{"formula": "cubic WO₃", "case": "+3.6% biaxial strain in the (111) plane, other dimensions held", "xc": "GGA-PBEsol", "ΔE vs. the undeformed cell [meV per atom]": 54.12, "average of the two in-plane principal stresses (tension taken as positive) [GPa]": 16.61}
{"formula": "Si6GeC5", "sg": "P31m", "case": "+4.5% shear strain between [1-100] and [0001]", "xc": "LDA", "ΔE vs. the undeformed cell [meV per atom]": 8.971, "shear stress [GPa]": 5.574}
{"formula": "B20 RuGe", "case": "-2% uniaxial strain along [001]", "xc": "SOGGA", "ΔE vs. the undeformed cell [meV per atom]": 3.381, "σ_uniaxial (tensile > 0) [GPa]": -3.918}
{"formula": "SrCO₃", "sg": "R3m", "case": "-1% uniaxial strain along [1-100]", "xc": "r²SCAN", "ΔE vs. the undeformed cell [meV per atom]": 0.505, "σ_uniaxial (tensile > 0) [GPa]": -1.264}
{"formula": "InGa3Te3S", "sg": "P3m1", "case": "+2% biaxial strain in the (0001) plane, other dimensions held", "xc": "SCAN+rVV10", "ΔE vs. the undeformed cell [meV per atom]": 6.667, "average of the two in-plane principal stresses (tension taken as positive) [GPa]": 1.898}
{"formula": "InAlMo₂O₈", "sg": "P3̄m1", "case": "+1% biaxial strain in the (0001) plane", "xc": "GGA-PBEsol", "ΔE vs. the undeformed cell [meV per atom]": 1.650, "average of the two in-plane principal stresses (tension taken as positive) [GPa]": 1.637}
{"formula": "CrTiSi3C5", "sg": "P3m1", "case": "+0.5% biaxial strain in the (0001) plane", "xc": "CHGNet 0.3.0 (machine-learned potential)", "ΔE vs. the undeformed cell [meV per atom]": 0.305, "average of the two in-plane principal stresses (tension taken as positive) [GPa]": 1.047}
{"formula": "zinc-blende CdSe", "sg": "F-43m", "case": "+2% biaxial strain in the (110) plane, other dimensions held", "xc": "PET-MAD-S 1.6 (machine-learned potential)", "ΔE vs. the undeformed cell [meV per atom]": 7.525, "average of the two in-plane principal stresses (tension taken as positive) [GPa]": 2.000}
{"formula": "LuCoH₆", "sg": "R3̄m", "case": "+2.25% biaxial strain in the (0001) plane", "xc": "GGA-PBEsol", "ΔE vs. the undeformed cell [meV per atom]": 4.552, "average of the two in-plane principal stresses (tension taken as positive) [GPa]": 4.676}
{"formula": "AgAlO₂", "sg": "Pna2₁", "case": "+3% uniaxial strain along [001]", "xc": "r²SCAN", "ΔE vs. the undeformed cell [meV per atom]": 4.353, "σ_uniaxial (tensile > 0) [GPa]": 3.883}
{"formula": "CaZnOS", "sg": "P6₃mc", "case": "+1.5% uniaxial strain along [11-20]", "xc": "GGA-PBEsol", "ΔE vs. the undeformed cell [meV per atom]": 1.174, "σ_uniaxial (tensile > 0) [GPa]": 1.477}
{"formula": "HfTiSe4", "sg": "P2/m", "case": "+2% biaxial strain in the (100) plane, other dimensions held", "xc": "r2SCAN+D3(BJ)", "ΔE vs. the undeformed cell [meV per atom]": 8.398, "average of the two in-plane principal stresses (tension taken as positive) [GPa]": 2.782}
{"formula": "HgTe", "sg": "F-43m", "case": "+2% uniaxial strain along [111]", "xc": "PET-OMAD-S+D3(BJ) (machine-learned potential)", "ΔE vs. the undeformed cell [meV per atom]": 1.927, "σ_uniaxial (tensile > 0) [GPa]": 0.944}
{"formula": "AcHgO₆I", "sg": "P312", "case": "-3% biaxial strain in the (0001) plane", "xc": "r2SCAN+D3(BJ)", "ΔE vs. the undeformed cell [meV per atom]": 19.12, "average of the two in-plane principal stresses (tension taken as positive) [GPa]": -6.578}
{"formula": "ZnN6", "sg": "P21/c", "case": "+0.5% biaxial strain in the (100) plane", "xc": "r2SCAN+rVV10", "ΔE vs. the undeformed cell [meV per atom]": 0.093, "average of the two in-plane principal stresses (tension taken as positive) [GPa]": 0.206}
{"formula": "InTaO₄", "sg": "Cmmm", "case": "+1.5% biaxial strain in the (001) plane", "xc": "PET-OMAD-S+D3(BJ) (machine-learned potential)", "ΔE vs. the undeformed cell [meV per atom]": 5.289, "average of the two in-plane principal stresses (tension taken as positive) [GPa]": 4.595}
{"formula": "CaAg₄P₂", "sg": "Cmmm", "case": "+1.6% biaxial strain in the (001) plane, other dimensions held", "xc": "PET-MAD-S 1.6 (machine-learned potential)", "ΔE vs. the undeformed cell [meV per atom]": 5.059, "average of the two in-plane principal stresses (tension taken as positive) [GPa]": 2.634}
{"formula": "GaAl2NP2", "sg": "P3m1", "case": "-0.5% biaxial strain in the (0001) plane", "xc": "PET-OMAD-S (machine-learned potential)", "ΔE vs. the undeformed cell [meV per atom]": 0.519, "average of the two in-plane principal stresses (tension taken as positive) [GPa]": -0.994}
{"formula": "CdInAsS", "sg": "R3m", "case": "-0.75% uniaxial strain along [0001]", "xc": "r²SCAN", "ΔE vs. the undeformed cell [meV per atom]": 0.441, "σ_uniaxial (tensile > 0) [GPa]": -0.619}
{"formula": "antifluorite Mg₂Si", "case": "+2% biaxial strain in the (111) plane", "xc": "PBEsol+D3(BJ)", "ΔE vs. the undeformed cell [meV per atom]": 7.217, "average of the two in-plane principal stresses (tension taken as positive) [GPa]": 2.682}
{"formula": "SnSi₃", "sg": "P4̄m2", "case": "-3% uniaxial strain along [100]", "xc": "r²SCAN", "ΔE vs. the undeformed cell [meV per atom]": 9.456, "σ_uniaxial (tensile > 0) [GPa]": -4.396}
{"formula": "In₅P₄Sb", "sg": "I4̄m2", "case": "-1% biaxial strain in the (001) plane", "xc": "r²SCAN", "ΔE vs. the undeformed cell [meV per atom]": 1.497, "average of the two in-plane principal stresses (tension taken as positive) [GPa]": -0.882}
{"formula": "BaSiN₂", "sg": "I4̄2d", "case": "+2.4% biaxial strain in the (110) plane", "xc": "SOGGA11", "ΔE vs. the undeformed cell [meV per atom]": 6.481, "average of the two in-plane principal stresses (tension taken as positive) [GPa]": 3.171}
{"formula": "YLu₃Zr₂P₆", "sg": "Amm2", "case": "+0.75% biaxial strain in the (010) plane", "xc": "PET-OMAD-S (machine-learned potential)", "ΔE vs. the undeformed cell [meV per atom]": 1.666, "average of the two in-plane principal stresses (tension taken as positive) [GPa]": 1.808}
{"formula": "Ga₅PAs₃Sb", "sg": "R3m", "case": "+1.5% uniaxial strain along [11-20]", "xc": "r²SCAN", "ΔE vs. the undeformed cell [meV per atom]": 1.851, "σ_uniaxial (tensile > 0) [GPa]": 1.655}
{"formula": "stannite Cu₂HgSnS₄", "case": "-2% uniaxial strain along [110]", "xc": "r²SCAN", "ΔE vs. the undeformed cell [meV per atom]": 1.967, "σ_uniaxial (tensile > 0) [GPa]": -1.472}
{"formula": "K₂ScSbTe₃S", "sg": "Pm", "case": "-2.4% uniaxial strain along [001]", "xc": "MACE-MPA-0 (machine-learned potential)", "ΔE vs. the undeformed cell [meV per atom]": 2.389, "σ_uniaxial (tensile > 0) [GPa]": -0.967}
{"formula": "cubic CsCdCl₃", "sg": "Pm3̄m", "case": "+1.5% biaxial strain in the (001) plane", "xc": "r²SCAN", "ΔE vs. the undeformed cell [meV per atom]": 2.277, "average of the two in-plane principal stresses (tension taken as positive) [GPa]": 0.986}
{"formula": "MoPt2", "sg": "Immm", "case": "-1.6% biaxial strain in the (100) plane", "xc": "PET-OMat-S (machine-learned potential)", "ΔE vs. the undeformed cell [meV per atom]": 12.27, "average of the two in-plane principal stresses (tension taken as positive) [GPa]": -8.204}
{"formula": "Nb₂CrMn", "sg": "Fm3̄m", "case": "+2% uniaxial strain along [001]", "xc": "PET-OMat-S (machine-learned potential)", "ΔE vs. the undeformed cell [meV per atom]": 4.759, "σ_uniaxial (tensile > 0) [GPa]": 5.160}
{"formula": "In₄AlGaP₂As₄", "sg": "Cm", "case": "-1.5% biaxial strain in the (001) plane", "xc": "r²SCAN", "ΔE vs. the undeformed cell [meV per atom]": 5.316, "average of the two in-plane principal stresses (tension taken as positive) [GPa]": -2.263}
{"formula": "Fr₂AsCl₅", "sg": "I4mm", "case": "-0.75% biaxial strain in the (001) plane", "xc": "r2SCAN+SOC", "ΔE vs. the undeformed cell [meV per atom]": 0.177, "average of the two in-plane principal stresses (tension taken as positive) [GPa]": -0.104}